We ran hybrid DFT (HSE06) on CsGaS2-mC16 (C2/c) and found that its calculated least direct gap is 4.44 eV and its calculated band gap with spin-orbit coupling is 4.42 eV. When Sn3CsSiB7N7F11 (P1) is calculated with hybrid DFT (HSE06), the calculated least direct gap is 5.24 eV, the calculated band gap with spin-orbit coupling is 5.22 eV, the density is 3.05 g/cm³ and the energy above competing phases is 28 meV/atom. We ran hybrid DFT (HSE06) on Ir2SnPbO6 (P63/m) and found that its calculated least direct gap is 2.71 eV, its density is 8.86 g/cm³ and its energy above competing phases is 83 meV/atom. When BeTiGeO5 (Pnma) is calculated with hybrid DFT (HSE06), the calculated least direct gap is 4.25 eV and the calculated band gap with spin-orbit coupling is 4.11 eV. When Ca3As2O6 (R-3) is calculated with DFT (r2SCAN), the calculated least direct gap is 4.14 eV. When CaAsPO6 (P-6c2) is calculated with DFT (r2SCAN), the calculated least direct gap is 5.35 eV. When CdAlSiAs3 (I-42d) is calculated with HSEsol, the calculated least direct gap is 1.80 eV and the density is 4.72 g/cm³. We ran r2SCAN+rVV10 on ordered Mg0.5Zn0.5Sb2 (P21/c) and found that its calculated least direct gap is 0.86 eV. When Sc2Ge2SeS4 (P-3m1) is calculated with hybrid DFT (HSE06), the calculated least direct gap is 1.35 eV. We ran r2SCAN+U on CuMgF4 (Cmmm) and found that its calculated least direct gap is 2.50 eV. When Mg2NaBr5 (Cmcm) is calculated with hybrid DFT (HSE06), the calculated least direct gap is 4.60 eV, the calculated band gap with spin-orbit coupling is 4.54 eV, the density is 3.26 g/cm³ and the energy above competing phases is 81 meV/atom. When Mo3Li3Na4O12Cl (P-43n) is calculated with hybrid DFT (HSE06), the calculated least direct gap is 6.22 eV. When MgGa2SiAs4 (Pmn21) is calculated with hybrid DFT (HSE06), the calculated least direct gap is 1.61 eV. We ran PBE0 on Hf2ThO6 (C2/m) and found that its calculated least direct gap is 7.45 eV, its calculated band gap with spin-orbit coupling is 7.23 eV, its density is 8.70 g/cm³ and its energy above competing phases is 51 meV/atom. When Al2YN3 (Cmc21) is calculated with hybrid DFT (HSE06), the calculated least direct gap is 3.55 eV and the calculated band gap with spin-orbit coupling is 3.38 eV. When SnPt2CaO6 (P2/m) is calculated with hybrid DFT (HSE06), the calculated least direct gap is 1.17 eV, the density is 8.82 g/cm³ and the energy above competing phases is 9 meV/atom.